DFT results

When zirconium diboride in P6/mmm, No. 191 (AlB2-type structure, in shear on (11-20) along [0001], other stresses relaxed) is calculated with RPBE (remark: the same calculation in r2SCAN missed its lab check; in r2SCAN an instability sets in before the peak), the ideal shear strength (first maximum of the true stress) is 45.6 GPa.
When Au3Cd in Pm-3m, No. 221 is calculated with RPBE (remark: not checked against measurements), the Drude plasma frequency squared, (ħω_p,D)² is 69.6 eV².